Simulation summary

formula & symmetry & case & theory & result & observed \\
\hline
Al3P2As & P-3m1 & under biaxial strain of +3% in the (0001) plane & rSCAN & density of electronic states g(E) within roughly 0.2 eV on either side of the Fermi level 0.321 states/eV per atom & - \\
ZrTiH2 & Pmmm & under biaxial strain of -2% in the (010) plane & PBE & density of electronic states g(E) within roughly 0.2 eV on either side of the Fermi level 0.615 states/eV per atom; average Fermi velocity 2.746 10⁵ m/s; strain energy 6.392 meV/atom; average of the two in-plane principal stresses (tension taken as positive) -4.272 GPa & - \\
Ni3Fe & I4/mmm & - & PBEsol & density of electronic states g(E) within roughly 0.2 eV on either side of the Fermi level 0.989 states/eV per atom; average Fermi velocity 2.420 10⁵ m/s; electron spin polarization in an energy window around EF -67.18 %; largest local spin magnetic moment μ_spin 2.741 μB; energy relative to the R-3m phase -59.13 meV/atom & Ni3Fe (Cu3Au type, Pm-3m): ordered moment = 2.97 μB (for Fe, ordered, neutron diffraction) \\
Ca2LaNbO6 & P4/mmm & - & r²SCAN & density of electronic states g(E) within roughly 0.2 eV on either side of the Fermi level 0.171 states/eV per atom & - \\
TaNb3C4 & Cmmm & - & RPBE & density of electronic states g(E) within roughly 0.2 eV on either side of the Fermi level 0.346 states/eV per atom & - \\
B2 AuLi & - & - & LDA & density of electronic states g(E) within roughly 0.2 eV on either side of the Fermi level 0.241 states/eV per atom; average Fermi velocity 10.95 10⁵ m/s & - \\
Cu3Au-type MnNi3 & - & +2% strain applied along the [111] axis & PBE & density of electronic states g(E) within roughly 0.2 eV on either side of the Fermi level 0.999 states/eV per atom; electron spin polarization in an energy window around EF -1.81 %; largest local spin magnetic moment μ_spin 3.273 μB; strain energy 4.289 meV/atom; σ (uniaxial, tension positive) 5.917 GPa & unstrained MnNi3 (Pm-3m): ordered moment = 3.2 μB (for Mn, ordered alloy) \\
In4GaAsSb4 & R-3m & - & r²SCAN & density of electronic states g(E) within roughly 0.2 eV on either side of the Fermi level 0.584 states/eV per atom & - \\
BaNi2P2 & I4/mmm & -2% biaxial strain in the (001) plane & r²SCAN & density of electronic states g(E) within roughly 0.2 eV on either side of the Fermi level 0.711 states/eV per atom & - \\
ferric oxide & R-3c & - & WC & density of electronic states g(E) within roughly 0.2 eV on either side of the Fermi level 0.772 states/eV per atom; electron spin polarization in an energy window around EF -99.52 %; largest local spin magnetic moment μ_spin 0.895 μB & Fe2O3 (α, corundum, R-3c): ordered moment = 5 μB (for Fe) \\
rock-salt silicon carbide & - & under biaxial strain of +3% in the (001) plane & r²SCAN & density of electronic states g(E) within roughly 0.2 eV on either side of the Fermi level 0.139 states/eV per atom & - \\
VMo4 & Fmmm & -4.5% strain applied along the [100] axis & PBE & density of electronic states g(E) within roughly 0.2 eV on either side of the Fermi level 0.603 states/eV per atom; strain energy 39.85 meV/atom; σ (uniaxial, tension positive) -18.12 GPa & - \\
W7Co & Im-3m & - & r²SCAN & density of electronic states g(E) within roughly 0.2 eV on either side of the Fermi level 0.515 states/eV per atom; electron spin polarization in an energy window around EF 22.37 %; largest local spin magnetic moment μ_spin 1.855 μB & - \\
PtPdTe2Se2 & Pm & - & PBEsol & density of electronic states g(E) within roughly 0.2 eV on either side of the Fermi level 0.422 states/eV per atom & - \\
Pb5C4Ge & R3m & - & LDA & density of electronic states g(E) within roughly 0.2 eV on either side of the Fermi level 0.201 states/eV per atom & - \\
fcc antimony & Fm-3m & - & LAK & density of electronic states g(E) within roughly 0.2 eV on either side of the Fermi level 0.721 states/eV per atom; average Fermi velocity 13.40 10⁵ m/s & - \\